Simulation summary

ωB97M-V//r²SCAN+rVV10 predicts that the reaction O-Zr(NMe2)3* + H → O-Zr(NMe2)2* + HNMe2 (ligand's removal by a hydrogen atom; following O-H* + Zr(NMe2)4 → O-Zr(NMe2)3* + HNMe2; the grafted Zr is bonded to one O and one OH of the surface) on hydroxylated α-cristobalite SiO₂(101) with 4.9 single silanols per nm² (1.63 nm² surface cell) (remark: not checked against measurements; a lower path may exist; other bonds change too) has a reverse barrier (from the adsorbed products) of 1.59 eV and an overall barrier (largest rise from any state to a later one, desorption included) of 0.63 eV.